Simulation summary

compound	space group	case	method	remark	highest phonon wavenumber at q = 0 (without LO–TO splitting) [cm^-1]
Ca4BiTe2I	I4/mmm	-	r2SCAN meta-GGA	without LO-TO splitting	176
tetragonal TiRuRhAl	#99	-	PET-OMAD-S (machine-learned potential)	without LO-TO splitting	396
Hf2SnGeO8	Cmmm	-	PET-MAD-S 1.6 (machine-learned potential)	without LO-TO splitting	802
Ba2ZnTe2F2	P-4m2	+1.12% shear strain between [001] and [100]	DFT (PBEsol)	without LO-TO splitting	255
cubic HgAl₂	#225	-	DFT (PBEsol)	without LO-TO splitting	222
Ti2WB6	R-3m	-	HSE06 hybrid DFT	without LO-TO splitting	896
rhombohedral SrPd₂Ga	#166	-	HSE06 hybrid DFT	without LO-TO splitting	191
rhombohedral Pb₃Sn₂SeTe₄	#166	+1.6% biaxial strain in the (11-20) plane, other dimensions held	HSE06 hybrid DFT	without LO-TO splitting	133
monoclinic CsScS₂	#15	-	DFT (PBEsol)	without LO-TO splitting	416
Sc2AsTe	P63/mmc	-	DFT (PBEsol)	without LO-TO splitting	266
trigonal zinc iodide	#164	on the lattice of ZnAt2	r²SCAN+D3(BJ)	without LO-TO splitting	151
trigonal K₃HF₂	#164	-	DFT (PBEsol)	without LO-TO splitting	757